First-principles data

Formula, Symmetry, Case, Method, Ionization potential [eV]
In₂ScN₃, Immm, "(010) slab, 4.6 Å thick film", r2SCAN+rVV10+SOC, 4.29
ordered In₀.₅Al₀.₅Se, C2/c, "(100) slab, 12.0 Å thick film", r2SCAN meta-GGA, 5.35
In₃BiTe₆, -, freestanding sheet, r2SCAN meta-GGA, 4.68
MgSnPAs, Cc, "(010) surface, 8.5 Å film", DFT (PBEsol), 5.34